First-principles data

Cu3Ta7O19 (space group P63/m), (10-10) surface / DFT-r2SCAN / γ_surf 1.4 J/m²
PtGeO4 (space group Cmmm) / DFT-r2SCAN / ρ 9.07 g/cm3 / formation energy with respect to competing phases 41 meV atom⁻¹ / atomization energy per atom 4.67 eV per atom
Ba3Sc2O5Cl2 (space group I4/mmm) / DFT-r2SCAN / net magnetic moment μ 0.0 Bohr magnetons per atom
Nd2Sc2SnSiO (space group C2/m) / DFT-r2SCAN / compression modulus 86 GPa